When LaNiGa$_6$ (space group P4/mmm, tetragonal) is calculated with r2SCAN, the reflectance dip wavelength is 670 nm and the reflectance at the local minimum of the reflection spectrum is 54 %.

We ran r2SCAN on ZrCu$_7$Ga$_5$ (space group Imm2, orthorhombic) and found that its reflectance dip wavelength is 500 nm and its reflectance at the local minimum of the reflection spectrum is 51 %.

We ran r2SCAN on ordered Sr$_{0.5}$Ca$_{0.5}$Al$_2$ (space group F$\bar{4}$3m, cubic) and found that its reflectance dip wavelength is 520 nm and its reflectance at the local minimum of the reflection spectrum is 50 %.

We ran r2SCAN on CaZn$_6$Ge$_2$ (space group P4/mmm, tetragonal) and found that its reflectance dip wavelength is 560 nm and its reflectance at the local minimum of the reflection spectrum is 59 %.

We ran r2SCAN on LaCuAuSi2 (space group I-4m2) and found that its reflectance dip wavelength is 580 nm and its reflectance at the local minimum of the reflection spectrum is 45 %.

We ran r2SCAN on Ti$_2$Sn (space group I4/mmm, tetragonal) and found that its reflectance dip wavelength is 390 nm and its reflectance at the local minimum of the reflection spectrum is 45 %.

When Au4InGaBi2 (space group P2/m) is calculated with r2SCAN, the reflectance dip wavelength is 520 nm and the reflectance at the local minimum of the reflection spectrum is 72 %.

We ran r2SCAN on Y6Ru5Cu (space group Cmmm) and found that its reflectance dip wavelength is 420 nm and its reflectance at the local minimum of the reflection spectrum is 38 %.